DFT results

| Compound | System | Method | Remark | Result |
|---|---|---|---|---|
| non-crystalline In-Zn oxide of metal composition In:Zn = 1:1 | Zn atom (bonded to 4 O; 3.32 Å from the defect) at interstitial H (charge +1; as a hydroxyl; nearest metals In at 2.6 Å, In at 2.6 Å, In at 2.8 Å, Zn at 2.9 Å and Zn at 3.1 Å) | LAK on r2SCAN geometries | such values missed their lab check; a learned potential made the glass; the sign means little, as η is near 1 | ⁶⁷Zn NQCC (C_Q) 15.1 MHz |
| non-crystalline Ga-Zn oxide of metal composition Ga:Zn = 2:1 | Zn atom (bonded to 4 O; 3.55 Å from the defect) at interstitial H (charge -1; as a hydroxyl; nearest metals Ga at 2.4 Å, Ga at 2.6 Å, Ga at 2.9 Å, Zn at 3.0 Å and Ga at 3.1 Å) | HSE06 on r2SCAN geometries | such values missed their lab check; a learned potential made the glass; metals trap two of the electrons | ⁶⁷Zn NQCC (C_Q) 12.7 MHz |
| non-crystalline In-Zn oxide of metal composition In:Zn = 1:3 | Zn atom (bonded to 3 O; to 4 O without the defect; 1.77 Å from the defect) at an O vacancy with one H 4.1 Å away (charge -1; as H on metal; the missing O was bonded to 1 In and 3 Zn; the metals nearest to the vacant site are In at 1.4 Å, Zn at 1.8 Å, Zn at 2.1 Å, Zn at 2.7 Å and Zn at 3.3 Å) | HSE06 on r2SCAN geometries | such values missed their lab check; a learned potential made the glass; it may ionize in a larger cell; metals trap two of the electrons, and in HSE06 such forms are almost never as stable as charge +1; the sign means little, as η is near 1 | ⁶⁷Zn NQCC (C_Q) -15.2 MHz |
| amorphous In-Ga-Zn-O (In:Ga:Zn = 5:1:6) | Zn atom (bonded to 4 O and 1 H; to 4 O without the defect; 2.23 Å from the defect) at interstitial H (charge -1; as H on metal; nearest metals Zn at 1.7 Å, In at 1.9 Å, Zn at 2.2 Å, Zn at 3.3 Å and In at 3.5 Å) | HSE06 on r2SCAN geometries | such values missed their lab check; a learned potential made the glass; usually not the lowest form at this charge | ⁶⁷Zn NQCC (C_Q) 29.7 MHz |
| non-crystalline Ga-Zn oxide of metal composition Ga:Zn = 1:5 | Zn atom (bonded to 4 O; 2.74 Å from the defect) at an O vacancy holding one H (charge +1; as H on metal; the missing O was bonded to 4 Zn; nearest metals Zn at 1.8 Å, Zn at 1.9 Å, Zn at 2.6 Å, Zn at 2.7 Å and Zn at 3.1 Å) | r²SCAN | such values missed their lab check; a learned potential made the glass; the sign means little, as η is near 1 | ⁶⁷Zn NQCC (C_Q) -24.9 MHz; asymmetry ηQ of the quadrupole coupling tensor 0.99 |
| non-crystalline In-Zn oxide of metal composition In:Zn = 1:2 | Zn atom (neighbours O at 1.92, 1.98 and 2.00 Å; H at 1.60 Å; nearest metal Zn at 2.69 Å; 1.6 Å from the defect) at an O vacancy holding one H (charge -1; as H on metal; the missing O was bonded to 1 In and 3 Zn; nearest metals Zn at 1.9 Å, Zn at 2.1 Å, In at 2.3 Å, Zn at 2.4 Å and Zn at 2.8 Å) | r²SCAN | such values missed their lab check; a learned potential made the glass; it may ionize in a larger cell; metals trap two of the electrons, and in HSE06 such forms are almost never as stable as charge +1 | ⁶⁷Zn NQCC (C_Q) 17.7 MHz; asymmetry ηQ of the quadrupole coupling tensor 0.64 |
| amorphous In-Ga-Zn oxide (In:Ga:Zn = 1:3:6) | Zn atom (neighbours O at 1.88, 1.90, 1.92 and 2.21 Å; nearest metal Zn at 2.94 Å; 2.33 Å from the defect) at interstitial H (charge +1; as a hydroxyl; nearest metals Zn at 2.3 Å, Ga at 2.5 Å, Ga at 2.6 Å, Zn at 2.7 Å and Ga at 3.1 Å) | LAK on r2SCAN geometries | such values missed their lab check; a learned potential made the glass | ⁶⁷Zn NQCC (C_Q) 38.5 MHz; asymmetry ηQ of the quadrupole coupling tensor 0.25 |
| amorphous In-Ga-Zn-O (In:Ga:Zn = 3:1:1) | Zn atom (bonded to 4 O; 3.73 Å from the defect) at an O vacancy with one H 3.9 Å away (charge -1; as H on metal; the missing O was bonded to 2 In and 1 Zn; the metals nearest to the vacant site are Ga at 1.1 Å, Zn at 1.8 Å, Zn at 2.0 Å, In at 3.3 Å and Zn at 3.4 Å) | r²SCAN | such values missed their lab check; a learned potential made the glass; it may ionize in a larger cell; metals trap two of the electrons, and in HSE06 such forms are almost never as stable as charge +1 | ⁶⁷Zn NQCC (C_Q) -17.4 MHz; asymmetry ηQ of the quadrupole coupling tensor 0.42 |